Crystal; Space group; Case; Functional; Remark; Result
manganese-doped Hf₀.₅Zr₀.₅O₂ in the polar Pca2_1 phase, Mn on 6.25% of cation sites with compensating V_O on 3.12% of O sites; -; 0 GPa, Hf₁₅Zr₁₅Mn₂O₆₂ quasirandom supercell, single configuration, single domain, 1-axis on the long axis, 3-axis on the polarization vector as defined from cubic fluorite; r2SCAN+rVV10; not checked against measurements; "C11 358 GPa; C22 370 GPa; C33 378 GPa; C23 127 GPa; C13 114 GPa; C12 142 GPa"
the gas-phase reaction MoCl4(thf)2 → MoCl4(thf) + THF; -; thf: tetrahydrofuran; PBE0-D3(BJ); -; "Mo-O internuclear distance to the outgoing ligand in the undissociated reactant 2.055 Å; total Mayer-Wiberg bond order to the leaving ligand 0.48; relaxed force constant of the bond that breaks 179 N/m; atoms-in-molecules (AIM) charge on the leaving ligand in the reactant 0.15 e; unrelaxed electronic dissociation energy 181 kJ mol⁻¹"
gaseous ZnMe(NHMe); -; name: methyl(methylamido)zinc; B2GP-PLYP-D3(BJ)//ωB97X-D3(BJ); not checked against measurements; "ionization energy without geometry relaxation 8.04 eV; adiabatic ionisation energy 7.84 eV"
amorphous In-Ga-Zn oxide (In:Ga:Zn = 1:3:6); -; "Zn atom (bonded to 4 O; 3.31 Å from the defect) at an O vacancy holding one H (charge +1; as H on metal; the missing O was bonded to 2 Ga and 2 Zn; nearest metals Ga at 1.9 Å, Zn at 2.1 Å, Zn at 2.5 Å, Ga at 3.0 Å and Zn at 3.1 Å)"; LAK on r2SCAN geometries; "such values missed their lab check; a learned potential made the glass"; ⁶⁷Zn quadrupolar coupling constant C_Q 25.6 MHz
the reaction SiClOC(CH3)(CHC(CH3)(O))* → SiOC(CH3)(CHC(CH3)(O))* + Cl* on Co/Si-terminated CoSi(100); -; -; harmonic transition-state theory on RPBE//rev-vdW-DF2; a lower path, on which other bonds change too, may exist; "200 °C forward rate constant, log10(k/s⁻¹) 7.5; 300 °C forward rate constant, log10(k/s⁻¹) 8.5; 400 °C forward rate constant, log10(k/s⁻¹) 9.2; log10 kb (s⁻¹ per site, unit coverages) at 300 °C 8.8"
Al3Sc; Pm-3m; Ru on Sc's site at the superlattice intrinsic stacking fault on (111), with a shift of 1/3[-1-12]; DFT-r2SCAN; "not checked against measurements; the reference site may not be converged; a lower structure may be missing"; "ΔE_seg (site adjacent to the fault plane, nearest position, negative = segregation favored) -0.530 eV; change in fault energy per 1% of sites, estimated for a dilute random solid solution -9.9 mJ/m²"
reaction Ni(tmeda)(C2H5)Cl* + H* → Ni(tmeda)Cl* + C2H6* on Al/Ni-terminated NiAl(110); -; tmeda: tetramethylethylenediamine; harmonic transition-state theory on RPBE//rev-vdW-DF2; further bonds break past the saddle; "log10 of the forward rate constant in s⁻¹ at 200 °C, per site at unit coverages 4.5; log10 of the forward rate constant in s⁻¹ at 300 °C, per site at unit coverages 6.1; log10 of the forward rate constant in s⁻¹ at 400 °C, per site at unit coverages 7.2; log10 kb (s⁻¹ per site, unit coverages) at 300 °C -7.7"
polar Pca2₁ phase of HfO₂ with 6.25 cat.% Si; -; biaxially strained (-2%) (111) film, one Hf₃₀Si₂O₆₄ special quasi-random supercell, monodomain state, direction 1 the long axis and direction 3 the polar axis, with P measured from fluorite; DFT (LDA); not checked against measurements; "piezoelectric tensor element e33 -2.22 C m⁻²; piezoelectric tensor element e31 -1.50 C m⁻²; piezoelectric tensor element e32 -1.80 C m⁻²; piezoelectric tensor element e15 -0.24 C m⁻²; piezoelectric tensor element e24 1.07 C m⁻²"
β-Si3N4(0001) with 6.0 OH and 6.0 NH per nm², carrying the product of O-H* + MoF6 → O-MoF5* + HF; -; H2 adsorbed, 1.50 nm² cell; transition-state theory on optB88-vdW//r2SCAN+rVV10; "not checked against measurements; the slab has a lower form"; "base-10 logarithm of the rate constant for desorption of the intact molecule in s⁻¹ at 150 °C 12.8; base-10 logarithm of the rate constant for desorption of the intact molecule in s⁻¹ at 250 °C 12.8; base-10 logarithm of the rate constant for desorption of the intact molecule in s⁻¹ at 350 °C 12.8; base-10 logarithm of the rate constant for desorption of the intact molecule in s⁻¹ at 450 °C 12.7"
reaction cyclo[C(CH2CH3)CH2CH2CHCH]* → EtCpH* + H* on Ni/Si-terminated NiSi(111); -; EtCpH: 1-ethylcyclopentadiene; harmonic transition-state theory on optB88-vdW//rev-vdW-DF2; the same calculation in rev-vdW-DF2 missed its lab check on barriers; "200 °C forward rate constant, log10(k/s⁻¹) -0.2; 300 °C forward rate constant, log10(k/s⁻¹) 2.1; 400 °C forward rate constant, log10(k/s⁻¹) 3.7; log10 kb (s⁻¹ per site, unit coverages) at 300 °C 3.4"
Ru/Cu(111) (single adatom); -; -; transition-state theory on RPBE with r2SCAN+rVV10's prefactor; "the same calculation in r2SCAN+rVV10 missed its lab check on barriers; only a scale, as the barrier is under 3 kT"; "rate constant k_hop(25 °C) per path, easiest direction 1.1e+12 s⁻¹; rate constant k_hop(100 °C) per path, easiest direction 1.2e+12 s⁻¹; rate constant k_hop(250 °C) per path, easiest direction 1.4e+12 s⁻¹; rate constant k_hop(400 °C) per path, easiest direction 1.4e+12 s⁻¹"
CW; P-6m2, no. 187; Cu in solid solution, Δμi ≤ 0 and vacancy E_f ≥ 0 as the only bounds on the rich limits, no limits from other compounds; DFT-r2SCAN; this method missed its lab check; "equilibrium Ea for W-vacancy-assisted diffusion from the ground-state site, W-rich 9.11 eV; activation energy for C-vacancy-mediated diffusion at equilibrium under W-rich conditions, referenced to the most stable site 6.17 eV; activation energy for W-vacancy-mediated diffusion at equilibrium under C-rich conditions, referenced to the most stable site 8.65 eV; equilibrium Ea for C-vacancy-assisted diffusion from the ground-state site, C-rich 7.56 eV"
reaction CH* → C* + H* on Al-terminated θ-CuAl2(001); -; -; harmonic transition-state theory on RPBE//rev-vdW-DF2; -; "200 °C forward rate constant, log10(k/s⁻¹) -9.1; 300 °C forward rate constant, log10(k/s⁻¹) -5.2; 400 °C forward rate constant, log10(k/s⁻¹) -2.4; log10 kb (s⁻¹ per site, unit coverages) at 300 °C 3.1"
amorphous phase of In-Ga-Zn-O with 3:1:1 cation stoichiometry; -; O atom (neighbours Ga at 1.94 Å (which has 4 O), In at 2.07 Å (4 O), In at 2.19 Å (6 O), In at 2.30 Å (6 O)), defect-free, melt-quenched sample 2, broadened by 1 eV, energy scale aligned to the experimental peak of ZnO; LAK with a full core hole on r2SCAN geometries; "not checked against measurements; a learned potential made the glass"; "O K-edge absorption intensity at the top of peak 1 of 2 (as a cross section) 1.00 Mb; absolute height of the 2nd of 2 peaks in the oxygen K-edge absorption spectrum 0.84 Mb"
BF₂(a) → BF(a) + F(a) on the Mo(110) facet; -; -; rev-vdW-DF2; not checked against measurements; energy of reaction with all species adsorbed separately -0.52 eV
gaseous P(NH2); -; name: amidophosphorus; ωB97M-V without VV10//ωB97X-D3(BJ); "not checked against measurements; a ground state's spin is unsure"; α_iso (static, electronic) 5.71 Å³